Crystal, Symmetry, Method, n-type doping limit below the conduction band minimum [eV], p-type Fermi level limit above Ev [eV]
AsBiTe3, "Pnma, #62", "the study of doping limits (r2SCAN+rVV10, against HSE06's band edges)", 0.329, 0.16